| Compound | Case | Functional | Remark | Initial-state O 1s core-level binding energy shift relative to the O average in the defect-free film [eV] | Defect-induced initial-state shift in the O 1s binding energy of the same atom [eV] |
|---|---|---|---|---|---|
| non-crystalline InGaZnO4 | O atom (bonded to 1 In, 1 Ga and 2 Zn; 3.36 Å from the defect) at interstitial H (charge -1; as a hydroxyl; nearest metals Zn at 2.2 Å, Zn at 2.3 Å, Ga at 2.4 Å, In at 2.7 Å and In at 3.0 Å) | r2SCAN | not checked against measurements; a learned potential made the glass; it may ionize in a larger cell; metals trap two of the electrons, and in HSE06 such forms are almost never as stable as charge +1; includes a lasting rearrangement of the glass; without the cell's charged background, about 0.2 eV higher per unit of positive charge; with the core hole its sign may differ | 0.25 | -0.24 |